Simulation summary

compound & case & theory & remark & result \\
\hline
clean Ru(0001) surface & reaction Ru(EtCp)2 → C14H17Ru* + H* (by C-H scission; Ru(EtCp)2 = bis(ethylcyclopentadienyl)ruthenium) at a full inhibitor layer of CF3C2H4SH (bound by CF3C2H4SH → C3H4SF3* + ½ H2; 5.7 per nm²), less one molecule per cell,, 1.57 nm² cell & r2SCAN+rVV10 & the reference layer relaxed to a lower form & reacting C-H distance at the transition state 1.66 Å; reacting H-Ru distance at the transition state 1.69 Å; reacting C-Ru distance at the transition state 2.32 Å \\
bare W(110) & reaction Hf(MeCp)2Me(OMe) → C14H19HfO* + H* (by C-H scission; Hf(MeCp)2Me(OMe) = methoxo(methyl)bis(methylcyclopentadienyl)hafnium) at a full inhibitor layer of aniline (bound by aniline → C6H6N* + ½ H2; 2.7 per nm²), 1.48 nm² cell & r2SCAN+rVV10 & - & reacting C-H distance at the transition state 1.42 Å; reacting H-W distance at the transition state 2.14 Å; reacting C-W distance at the transition state 2.88 Å \\
Mo(110) + (2×1)-O(3-fold hollow) at θ = 1/2 & reaction Hf(NMe2)4 → C8H23HfN4* + H* (by C-H scission, on the surface's metal atoms; Hf(NMe2)4 = tetrakis(dimethylamido)hafnium) at a full inhibitor layer of aniline (bound by aniline → C6H6N* + ½ H2; 3.9 per nm²), 1.82 nm² cell & r2SCAN+rVV10 & the inhibitors move aside, over an unknown barrier & reacting C-H distance at the transition state 1.72 Å; reacting H-Mo distance at the transition state 2.12 Å; reacting C-Mo distance at the transition state 3.43 Å \\
clean Cu(111) surface & reaction Ru(EtCp)2 → C14H17Ru* + H* (by C-H scission; Ru(EtCp)2 = bis(ethylcyclopentadienyl)ruthenium) at a full inhibitor layer of butyl(dimethylamino)dimethylsilane (bound by SiMe2(nBu)(NMe2) → SiC8H20N* + ½ H2; 1.3 per nm²), less one molecule per cell,, 1.48 nm² cell & r2SCAN+rVV10 & an unconfirmed saddle; the inhibitors move aside, over an unknown barrier & reacting C-H distance at the transition state 1.72 Å; reacting H-Cu distance at the transition state 1.66 Å; reacting C-Cu distance at the transition state 2.04 Å \\
bare Ir(111) & reaction Ru(tmm)(CO)3 → C7H5O3Ru* + H* (by C-H scission; Ru(tmm)(CO)3 = tricarbonyl(trimethylenemethane)ruthenium) at a full inhibitor layer of aniline (bound by aniline → aniline*; 1.3 per nm²), less one molecule per cell,, 1.59 nm² cell & r2SCAN+rVV10 & - & reacting C-H distance at the transition state 1.45 Å; reacting H-Ir distance at the transition state 1.65 Å; reacting C-Ir distance at the transition state 2.16 Å \\
bare cubic TaN(100), distorted & reaction Hf(NMe2)4 → C8H23HfN4* + H* (by C-H scission, on the surface's metal atoms; Hf(NMe2)4 = tetrakis(dimethylamido)hafnium) at a full inhibitor layer of ethanol (bound by EtOH → C2H5O* + ½ H2; 7.8 per nm²), less one molecule per cell,, 1.54 nm² cell & r2SCAN+rVV10 & the ideal slab's distortion is peculiar to this cell & reacting C-H distance at the transition state 1.94 Å; reacting H-Ta distance at the transition state 1.88 Å; reacting C-Ta distance at the transition state 3.53 Å \\
clean TiN (100) facet & reaction Mo(cht)(CO)3 → C10H7MoO3* + H* (by C-H scission, on the surface's metal atoms; Mo(cht)(CO)3 = tricarbonyl(cycloheptatriene)molybdenum) at a full inhibitor layer of acetylacetone (enol) (bound by Hacac → C5H7O2* + ½ H2; 3.4 per nm²), less one molecule per cell,, 1.78 nm² cell & r2SCAN+rVV10 & an unconfirmed saddle & reacting C-H distance at the transition state 1.77 Å; reacting H-Ti distance at the transition state 1.99 Å; reacting C-Ti distance at the transition state 3.54 Å \\